Computed values

LAK on r2SCAN geometries run on low-density non-crystalline InGaZnO4 (mass density 5.53 g/cm³), O atom (bonded to 1 In and 2 Ga at 1.83 to 2.22 Å), quenched structure 4, no defects (remark: such values missed their lab check; a learned potential made the glass) finished: ¹⁷O quadrupolar coupling constant C_Q = 5.16 MHz